With HSE06 ΔSCF on r²SCAN geometries, we obtain for a Zn atom (with a share of the trapped electrons; neighbours O at 1.94, 2.04 and 2.08 Å; nearest metal Zn at 2.40 Å; 4.01 Å from the defect) at interstitial H (charge -1; as a hydroxyl; nearest metals Zn at 2.3 Å, Zn at 2.3 Å, Ga at 2.4 Å, Zn at 2.4 Å and Zn at 2.6 Å) in a-GaZnO (Ga:Zn = 1:5) (remark: not checked against measurements; a learned potential made the glass; it may ionize in a larger cell; metals trap two of the electrons, and in HSE06 such forms are almost never as stable as charge +1; without the cell's charged background, about 0.2 eV higher per unit of positive charge) a core-level Zn 2p binding-energy shift (relative to its element's mean in the defect-free film) of -0.75 eV. Calculations on C on O's site next to La on Hf's site in HfZrO4 (Pc) (an ordered alloy, in its lowest form at each charge) with r2SCAN (remark: not checked against measurements) yield a lowest principal value of the elastic dipole (positive if it expands the crystal) (charge -1, Fermi level at the valence band top) of 15.3 eV, a middle principal value of the elastic dipole (positive if it expands the crystal) (charge -1, Fermi level at the valence band top) of 20.4 eV and a highest principal value of the elastic dipole (positive if it expands the crystal) (charge -1, Fermi level at the valence band top) of 33.3 eV. With r2SCAN, we obtain for the He$_{\mathrm{i}}$ defect in Ti (P6$_{3}$/mmc, #194) (another low site, He next to 4 Ti, 1.65 Å from the nearest ideal Ti site) a vibrational energy ħω of He in the fixed host (lowest of three modes) of 50 meV, a vibrational energy ħω of He in the fixed host (middle of three modes) of 50 meV and a vibrational energy ħω of He in the fixed host (highest of three modes) of 76 meV. With rev-vdW-DF2, we obtain for adsorbed HCO on Mo(110) with preadsorbed CO at 12.5 per nm² (1.12 nm² cell) a shortest bond from adsorbate C to surface Mo of 2.19 Å, a shortest bond from adsorbate O to surface Mo of 2.03 Å, a C-H bond length within the adsorbate of 1.10 Å and a C-O bond length within the adsorbate of 1.42 Å. Calculations on the etch step (*Ge)2GeF2 + Cl2(g) → (*Ge)GeClF2 + *GeCl (Cl2 breaking the Ge-Ge back bond; once the site has reacted with 1 F2) on Ge(111), with one F on each top Ge atom (1.25 nm² cell) with rev-vdW-DF2//r²SCAN+rVV10 (remark: r2SCAN+rVV10 missed its lab check on barriers; a lower path may exist; an adsorbed atom starts beneath the surface) yield an activation barrier (from the adsorbed state) of 0.53 eV, a transition-state energy (relative to the separated reactants) of 0.33 eV and an overall barrier (largest rise from any state to a later one) of 0.53 eV. With rev-vdW-DF2 on r²SCAN+rVV10 geometries, we obtain for one triplet O2 molecule in SnO$_{2}$ in non-crystalline form (at one cell's lowest site, centred 1.83 Å from the nearest atom of the undisturbed glass, closest contact O to O 2.38 Å) (remark: not checked against measurements; a learned potential made the glass; the search can miss sites where the gas takes an electron or reacts) a solution energy (from the free gas, negative if bound) of 1.82 eV. Calculations on an In atom (bonded to 5 O at 2.09 to 2.24 Å) in a-InZnO (In:Zn = 2:1) (defect-free, quenched sample 6) with HSE06 on r²SCAN geometries (remark: such values missed their lab check, which had only other elements; a learned potential made the glass) yield a quadrupole coupling C_Q of ¹¹⁵In of 169 MHz. Calculations on a C atom (bonded to 3 H and C) of intact adsorbed EtNH2 on clean NiAl(110) surface (coverage 1.08 per nm²) with PBEsol ΔSCF on r²SCAN+rVV10 geometries (remark: not checked against measurements; the hole is probably overscreened in this small cell; a charge-transfer final state, so the main line may lie higher) yield a core-level C 1s binding-energy shift (relative to C bonded to 3 H and C in gaseous EtNH2, after adding the adsorbate-free surface's work function) of 0.34 eV. With r²SCAN+rVV10//rev-vdW-DF2, we obtain for scission of surface-bound CNH$_{2}$ into surface-bound NH$_{2}$ and a carbon adatom on the Al/Co termination of CoAl(110) (remark: not checked against measurements; the slab's lower magnetic state isn't used) a reaction energy (each species adsorbed separately) of 0.09 eV. With RPBE//rev-vdW-DF2, we obtain for the reaction Al(CH3)F2* → Al(CH3)F* + F* on Al-terminated Ni2Al3(10-11) (remark: this method puts whole depositions too far uphill) a reaction energy (each species adsorbed separately) of 0.35 eV. With HSE06-D3(BJ) on r²SCAN+rVV10 geometries, we obtain for one H atom on suspended single-layer 1H-MoS$_{2}$ with one upper-face S replaced by O (where it lands from below) a net spin moment of 1 μB and a computed gap between the filled and empty levels at Γ (in a periodic sheet of 81 atoms) of 1.49 eV. With r2SCAN, we obtain for a Zn atom (bonded to 4 O; 3.17 Å from the defect) at an O vacancy with one H 2.9 Å away (charge -1; as H on metal; the missing O was bonded to 4 Zn; the metals nearest to the vacant site are Zn at 1.1 Å, Zn at 1.6 Å, Zn at 2.2 Å, Zn at 3.2 Å and Zn at 3.3 Å) in amorphous In-Ga-Zn oxide (In:Ga:Zn = 1:1:4) (remark: such values missed their lab check; a learned potential made the glass; metals trap two of the electrons, and in HSE06 such forms are almost never as stable as charge +1; includes a lasting rearrangement of the glass) a quadrupole coupling C_Q of ⁶⁷Zn of 35.5 MHz and a field-gradient asymmetry η of 0.48. With r2SCAN, we obtain for an N vacancy with added H near the interface of Si$_{3}$N$_{4}$ on the polar faces of GaN (1.4 Å into the GaN from interface 1, the Ga face, (0001), of GaN against Si3N4) (remark: one site in one model; the glass itself may hold the carrier; the passivant doesn't stay bonded at the defect; the defect moves or rebonds away from this site; its depth differs with its charge; the same calculation in HSE06 missed its lab check) a transition level above valence band of GaN (+2/+1) of 1.39 eV and a transition level above valence band of GaN (+1/0) of 1.61 eV. Calculations on the reaction Rh(cyclo[CH2CH2CHCHCH2CHCHCH])(Cp)* → Rh(Cp)* + cyclo[CH2CH2CHCHCH2CHCHCH]* on Rh(100) with r²SCAN+rVV10//rev-vdW-DF2 (remark: the same calculation in rev-vdW-DF2 missed its lab check; an adsorbate's ring lies on the surface, and has nearly left its metal; close to its periodic image, so may depend on the cell's size; DFT didn't follow the whole path; an earlier saddle may be higher) yield an activation barrier from the adsorbed reactant of 0.48 eV. With HISS + one-dimensional multiphonon theory with HSE06 coupling, we obtain for interstitial B in BN (F-43m) (net spin 0 μB at charge +3 and 1 μB at charge +2) (remark: one charge is never the lowest (negative U); one vibration describes it poorly; from an extrapolated curve; near or past the s-wave limit, so it only shows fast capture; such values missed their lab check badly, and real capture can be far faster) a direct multiphonon capture cross-section at 300 K (electron capture at charge +3) of 4.8e-13 cm². Calculations on HF$_{2}$⁻-mediated Si–O bond scission in the SiGe model cluster SiH$_{2}$(GeH$_{3}$)-OH in water (3 further explicit waters, etchant at 1 mol/L, associative path) with ωB97M-V/SMD//B3LYP-D4 (remark: this method missed its lab check; rough, as its top isn't a saddle) yield a Gibbs energy barrier at 25 °C (largest rise from the reactants or any minimum reached first) of 52.1 kJ/mol, a log10 of the Eyring rate per bond in s⁻¹ (25 °C, 1 mol/L of etchant) of 3.7 and a log10 of the second-order Eyring rate constant per bond in L mol⁻¹ s⁻¹ (25 °C, dilute limit) of 3.7. Calculations on the gas-phase dissociative ionization e⁻ + Mo(CO)5(SMe2) → Mo(CO)4(SMe2) + CO⁺ + 2 e⁻ with B2GP-PLYP-D3(BJ)//ωB97X-D3(BJ) (remark: not checked against measurements) yield a thermochemical threshold energy at 0 K of 15.66 eV. With HSE06 ΔSCF on r²SCAN+rVV10 geometries, we obtain for a surface O atom (bonded to 3 Zr, and to Hf of the adsorbate; 0.3 Å below the adsorbate-free surface's top heavy atom) beside intact adsorbed HfI4 on clean ($\bar{1}$11)-oriented monoclinic ZrO$_{2}$ surface (coverage 0.75 per nm²) (remark: its lab check passed, but had no case like this) a core-level O 1s binding energy (from the vacuum level of the adsorbate-free surface, calibrated to one measured line) of 535.26 eV and a core-level O 1s binding-energy shift (relative to the substrate's own line) of 0.08 eV. Calculations on the aqueous cleavage of the Si-O bond of Si(C$_{2}$H$_{5}$)(CH$_{3}$)$_{2}$-OSiH$_{3}$ (a cluster model of a silylated oxide or low-k film) by F⁻ (3 further explicit waters, etchant at 1 mol/L, associative path) with LC-ωPBE-D3(BJ)/SMD//B3LYP-D4 (remark: this method missed its lab check) yield a Gibbs energy of the reactant complex relative to the separated reactants (25 °C) of 40.4 kJ/mol, a Gibbs energy of the first transition state relative to the separated reactants (Si-F forms, 25 °C) of 99.8 kJ/mol, a Gibbs energy of the intermediate relative to the separated reactants (adduct, 25 °C) of 89.5 kJ/mol, a Gibbs energy of the second transition state relative to the separated reactants (Si-O breaks, 25 °C) of 95.2 kJ/mol and a Gibbs energy of the product complex relative to the separated reactants (25 °C) of 62.7 kJ/mol. With RPBE, we obtain for oxygen vacancy (V_O) close to the interface between amorphous La$_{2}$O$_{3}$ and amorphous SiO$_{2}$ (1.8 Å into the amorphous La2O3 from interface 1, total charge 0, reaction: the O vacancy + H2 → 2 H on its cations) (remark: one path at one site in one model; the top is that of the reactants' approach, before the bond breaks; the products have a lower arrangement; a lower spin state wasn't relaxed; not checked against measurements) a reverse barrier of 2.41 eV. With LAK on r²SCAN geometries, we obtain for an O atom (bonded to 2 Ga and 1 Zn; to 2 Ga and 2 Zn without the defect; 2.47 Å from the defect) at interstitial H (charge -1; as a hydroxyl; nearest metals Ga at 2.4 Å, Zn at 2.5 Å, Zn at 2.6 Å, Zn at 2.6 Å and Ga at 2.7 Å) in a-GaZnO (Ga:Zn = 2:1) (remark: such values missed their lab check; a learned potential made the glass; metals trap two of the electrons; includes a lasting rearrangement of the glass) a quadrupole coupling C_Q of ¹⁷O of 3.93 MHz. With RPBE//r²SCAN+rVV10, we obtain for the reaction Ga* + 3 F* + 2 SiBr4(g) → Ga vacancy + GaFBr2(g) + 2 SiFBr3(g) at a top Ga atom (originally bonded to 6 F) on GaF$_{3}$(01$\bar{1}$2) surface at a six-coordinate site (2.01 nm² cell) (remark: r2SCAN+rVV10 missed its lab check on which materials etch) an overall reaction energy per atom removed of 0.09 eV. With r²SCAN+rVV10//rev-vdW-DF2, we obtain for the surface reaction Si$_{2}$Cl$_{6}$* → SiCl$_{2}$SiCl$_{3}$* + Cl* on silicon-terminated NbSi$_{2}$(10$\bar{1}$2) precovered with 6.5 CH$_{3}$/nm² (1.53 nm² cell) (remark: the same calculation in rev-vdW-DF2 missed its lab check on clean surfaces' barriers; the surface itself rearranges; the layer rearranges into a higher form than its reference, and a lower one may exist; may include a further rebuilding of the surface; no saddle, and the path may rise further) an energy of the proposed path's top above the adsorbed reactant of 1.94 eV. Calculations on the band of the antisymmetric Si-O stretch of O bonded to two Si (one mode per cell) at the reacting site before the step O-SiMe3* + HfCl4 → O-HfCl3* + SiMe3Cl (earlier: SiMe3(NMe2) binds at O-H and loses NMe2 as HNMe2) on α-cristobalite SiO2(101) with 4.9 single silanols per nm² (1.6 nm² cell) with PBEsol (remark: not checked against measurements) yield an infrared intensity (per cell, field normal to the surface) of 350 km/mol.